the gas-phase reaction SnH2Et2 → SnHEt2 + H was studied in a collision-limit estimate on CCSD(T)//PBE0-D3(BJ) (remark: not checked against measurements), where its log10 of an upper bound on the high-pressure rate constant in s⁻¹ (200 °C) equals -18.3, its log10 of an upper bound on the high-pressure rate constant in s⁻¹ (300 °C) equals -12.1 and its log10 of an upper bound on the high-pressure rate constant in s⁻¹ (400 °C) equals -7.8.

the gas-phase reaction Mg(NHMe)2 → Mg(NHMe) + NHMe was studied in a collision-limit estimate on PBE0-D3(BJ) (remark: not checked against measurements), where its log10 of an upper bound on the high-pressure rate constant in s⁻¹ (200 °C) equals -13.0, its log10 of an upper bound on the high-pressure rate constant in s⁻¹ (300 °C) equals -7.4 and its log10 of an upper bound on the high-pressure rate constant in s⁻¹ (400 °C) equals -3.5.